EuZn₂GaSi (No. 107) by DFT (PBEsol) (remark: without LO-TO splitting) -> maximum zone-center phonon frequency (no LO-TO splitting) 351 cm^-1
Ti3Si4C7 (R3m), +2% biaxial strain in the (10-10) plane by DFT (PBEsol) (remark: without LO-TO splitting) -> maximum zone-center phonon frequency (no LO-TO splitting) 813 cm^-1